Crystal  Space group  Case  Functional  Remark  Result
Ca2ScSbO6  I4/m, #87  -  WC  doubtful: it includes the strain energy of another functional's geometry  enthalpy of formation -2.73 eV atom⁻¹
YH2F  P4/mmm, #123  -  vdW-DF-C09  doubtful  hole conductivity effective mass (directional harmonic mean) 0.674 m_0
Nb2MoRu9  P4/mmm, #123  pressurized to 4 GPa  r²SCAN  -  atomic volume 14.2 Å³ per atom
Si-II  -  under uniaxial strain of +2.4% in the [110] direction  r²SCAN  -  DOS near EF (about ±0.2 eV) 0.339 states/eV per atom; ⟨vF⟩ 13.21 10⁵ m/s; uniaxial stress (tension positive) 4.156 GPa